Compound; Space group; System; Functional; Result
orthorhombic ZrGeO4; Pmn21; -; MS2; hole mass (harmonic mean over directions) 1.794 m_e
orthorhombic NiSi; Pnma; using the NiGe cell parameters; DFT (PBEsol); density of states within about 0.2 eV of the Fermi level 0.279 states/eV per atom